DFT results

With r2SCAN with HSE06 band edges, we obtain for a LaPt2/ZnO (000-1) Schottky junction (remark: this method failed its lab check) an n-type barrier height of -0.02 eV and a p-type barrier height of 2.52 eV. Calculations on FeCo (110) (Pm-3m) on an InSe (0001) (P-6m2) substrate with r2SCAN+rVV10 with HSE06 band edges (remark: this method failed a lab check: a barrier's change between two metals on one substrate) yield an n-type barrier height of 0.58 eV and a p-type barrier height of 0.53 eV. Calculations on Rh (111) (Fm-3m) on a CaZn2P2 (0001) (P-3m1) substrate with r2SCAN+rVV10 with HSE06 band edges (remark: this method failed a lab check: a barrier's change between two metals on one substrate) yield an n-type barrier height of 0.60 eV and a p-type barrier height of 0.90 eV. With r2SCAN+rVV10 with HSE06 band edges, we obtain for Cr (110)/ZnAl2O4 (001) an n-type barrier height of 1.80 eV. Calculations on Bi on AlN(000-1) with r2SCAN with HSE06 band edges (remark: this method failed its lab check) yield an n-type barrier height of 3.18 eV and a p-type barrier height of 2.43 eV. Calculations on Pt (001)/InTaO4 (010) with r2SCAN+rVV10 with HSE06 band edges yield an n-type barrier height of 2.22 eV. Calculations on a LaCo5/3C-SiC (100) Schottky junction with r2SCAN with HSE06 band edges (remark: this method failed its lab check) yield an n-type barrier height of 0.28 eV and a p-type barrier height of 1.95 eV. Calculations on Pd (111)/HfSiO4 (100) with r2SCAN+rVV10 with HSE06 band edges yield an n-type barrier height of 3.26 eV. With r2SCAN with HSE06 band edges, we obtain for PtSi on Si(111), with segregated B (remark: this method failed its lab check) an n-type barrier height of 0.91 eV and a p-type barrier height of 0.21 eV. In experiments on Re on GaN, the Schottky barrier for electrons is 1.06 eV (n-type, chemically cleaned, air-exposed, C-V). Calculations on a Re/GaN (0001) Schottky junction with r2SCAN with HSE06 band edges (remark: this method failed its lab check) yield an n-type barrier height of 1.40 eV and a p-type barrier height of 1.76 eV. Calculations on VIr3 (110) (Pm-3m) on a CuInS2 (110) (I-42d) substrate with r2SCAN+rVV10 with HSE06 band edges (remark: this method failed a lab check: a barrier's change between two metals on one substrate) yield an n-type barrier height of 0.15 eV and a p-type barrier height of 1.04 eV. With r2SCAN+rVV10 with HSE06 band edges, we obtain for Bi (0001)/anatase-structured TiO2 (001) an n-type barrier height of 0.10 eV. Calculations on I-4 Ni3P(110) on Pm-3m K3AuO(110) with r2SCAN+rVV10 with HSE06 band edges (remark: this method failed a lab check: a barrier's change between two metals on one substrate) yield an n-type barrier height of 0.88 eV and a p-type barrier height of 0.53 eV. With r2SCAN+rVV10 with HSE06 band edges, we obtain for Cr3C2 (001) (Pnma) on a HfZrO4 (101) (P-1) [baddeleyite (-101)] substrate (remark: this method failed a lab check: a barrier's change between two metals on one substrate) an n-type barrier height of 1.44 eV and a p-type barrier height of 3.93 eV. Calculations on Cu (111)/BaO-terminated BaTiO3 (001) with r2SCAN+rVV10 with HSE06 band edges yield an n-type barrier height of 2.43 eV. Calculations on Hf (0001) (P63/mmc) on an Al2O3 (0001) (R-3c) substrate with r2SCAN+rVV10 with HSE06 band edges (remark: this method failed a lab check: a barrier's change between two metals on one substrate) yield an n-type barrier height of 3.77 eV and a p-type barrier height of 4.43 eV. With r2SCAN with HSE06 band edges, we obtain for ScIr on β-Ga2O3(001) (remark: this method failed its lab check) an n-type barrier height of -0.15 eV and a p-type barrier height of 4.33 eV. With r2SCAN with HSE06 band edges, we obtain for a TaAl3/AlGaSb2 (001) Schottky junction (remark: this method failed its lab check) an n-type barrier height of 0.43 eV and a p-type barrier height of 0.42 eV. Calculations on Ni on AlP(110) with r2SCAN with HSE06 band edges (remark: this method failed a lab check: a barrier's change between two contacts on one III–V crystal; this method failed a lab check: a barrier's change between two nitrides or other such compounds on Si or Ge) yield an n-type barrier height of 0.75 eV and a p-type barrier height of 1.51 eV. Calculations on NiSb2 (010) (Pnnm) on a CaSc2O4 (001) (Pnma) substrate with r2SCAN+rVV10 with HSE06 band edges (remark: this method failed a lab check: a barrier's change between two metals on one substrate) yield an n-type barrier height of 2.25 eV and a p-type barrier height of 2.94 eV. Calculations on P-6m2 ZrTe(11-20) on P3121 Te(10-10) with r2SCAN+rVV10 with HSE06 band edges (remark: this method failed a lab check: a barrier's change between two metals on one substrate) yield an n-type barrier height of 0.46 eV and a p-type barrier height of -0.05 eV. With r2SCAN+rVV10 with HSE06 band edges, we obtain for Ti5Te4 (100) (I4/m) on a BaCu2O2 (100) (I41/amd) substrate (remark: this method failed a lab check: a barrier's change between two metals on one substrate) an n-type barrier height of 0.88 eV and a p-type barrier height of 1.70 eV. With r2SCAN+rVV10 with HSE06 band edges, we obtain for Bi (0001)/ZnF2 (110) an n-type barrier height of 0.76 eV. Measurements on Pd on ZnSe find a Schottky barrier for electrons of 1.3 eV (film, MBE layer, MSM photodetector contact). With r2SCAN with HSE06 band edges, we obtain for a Pd/ZnSe (001) Schottky junction (remark: this method failed a lab check: a barrier's change between two contacts on one III–V crystal; this method failed a lab check: a barrier's change between two nitrides or other such compounds on Si or Ge) an n-type barrier height of 1.20 eV and a p-type barrier height of 1.09 eV.